DFT results

With r2SCAN ΔSCF on r2SCAN+rVV10 geometries, we obtain for a surface Y atom (bonded to 5 O, and to S of the adsorbate; 1.5 Å below the adsorbate-free surface's top heavy atom; one of 3 alike) beside the adsorbed product of the step OH* + EtSH → SEt* + H2O on hydroxylated bixbyite Y2O3(111), with 3.1 bridging OH per nm² (coverage 0.52 per nm²) (remark: its lab check passed, but had no case like this; the product may have lower forms; less sure for a transition metal in a compound) an EB(Y 3d5/2) − EB(substrate Y 3d5/2) of 0.24 eV, a ΔBE_initial(Y 3d5/2) vs. substrate peak of 0.31 eV and a final-state (screening) contribution to the Y 3d5/2 binding energy shift from the substrate line of -0.07 eV.